formula	space group	theory	result
GaPtNiSc	P-6m2	r2SCAN meta-GGA	width of hyperbolic range 0.00 eV; mean interband ε2 from 800 to 2500 nm 34
Y3Fe2Si3	Cmcm	r2SCAN meta-GGA	elastic constant (C11) 183 GPa; elastic constant (C12) 76.4 GPa; elastic constant (C13) 47.1 GPa; elastic constant (C22) 152 GPa; elastic constant (C23) 31.6 GPa; elastic constant (C33) 196 GPa
TcAcPO	P4/nmm	r2SCAN meta-GGA	wavelength (dip in reflectance) 570 nm; reflectance (dip in reflectance) 24 %
strontium nitride	R-3c	r2SCAN meta-GGA	gap slope with pressure 41.0 meV/GPa; calculated gap slope with log volume -2.36 eV; calculated least direct gap slope with log volume -2.50 eV; hydrostatic bulk modulus 57.7 GPa
indium vanadate-I	-	r²SCAN shifted to the HSE06 gap	refractive index at long wavelengths 1.99; electronic permittivity 3.95; refractive index at 589 nm 2.04; birefringence at long wavelengths 0.097; birefringence at 589 nm 0.106; Abbe number 27
BiPd2Y5	I4/mcm	r2SCAN meta-GGA	colour CIELAB (L*) 72; colour CIELAB (a*) 6; colour CIELAB (b*) 12; colour CIELAB (C*) 13
PuInCs2Br6	P21/c	r²SCAN+U	net magnetic moment 0.00 μB/atom
Cr4ZnCuS8	F-43m	r2SCAN meta-GGA	site moments (Cu) -0.20 μB; site moments (Cr) 2.73 μB
CoMgCaF6	P-31c	r²SCAN+U	elastic constant (C11) 139 GPa; elastic constant (C12) 68.3 GPa; elastic constant (C13) 64.4 GPa; elastic constant (C33) 91.6 GPa; elastic constant (C44) 48.9 GPa; elastic constant (C15) 10.7 GPa
TaGa5La3O14	P321	r2SCAN meta-GGA	electrons per atom (filled shells, Ga 4p) 0.8; band centre from the Fermi level (filled shells, Ga 4p) -7.80 eV; electrons per atom (filled shells, Ta 5d) 2.4; band centre from the Fermi level (filled shells, Ta 5d) -7.23 eV; electrons per atom (filled shells, O 2p) 4.9; band centre from the Fermi level (filled shells, O 2p) -6.71 eV
Zn12Cu3Mn	P4/mmm	r2SCAN meta-GGA	net magnetic moment 0.20 μB/atom
VZn2O4	Imma	r²SCAN+U	electrons per atom (filled shells, Zn 3d) 9.9; band centre from the valence band top (filled shells, Zn 3d) -5.14 eV; electrons per atom (filled shells, V 3d) 2.9; band centre from the valence band top (filled shells, V 3d) -3.32 eV; electrons per atom (filled shells, O 2p) 5.2; band centre from the valence band top (filled shells, O 2p) -3.69 eV